Computed values

We ran HSE06+D3(BJ)//r²SCAN+rVV10 on Mo6 adsorbed on NH2-terminated α-cristobalite SiO2(101) with 4.9 groups per nm² (lowest form found, unreacted with the surface) (remark: the same calculation in r2SCAN+rVV10 missed its lab check; may include a change of the surface itself; rests on an intact structure that is metastable against reacting with the surface; the surface is metastable, as it has a lower form) and found that its per-atom atomization energy of the supported cluster, to free atoms and the bare surface is 2.89 eV and its ΔE of fission into supported clusters of size 4 and 2 is 3.98 eV. When cluster of 6 Ni atoms on freestanding single-layer MoS2 with one S vacancy per 16 top-layer S sites (lowest form found, unreacted with the surface) is calculated with rev-vdW-DF2 (remark: the same calculation in r2SCAN+rVV10 missed its lab check; the program warned about an electronic state), the per-atom atomization energy of the supported cluster, to free atoms and the bare surface is 3.81 eV.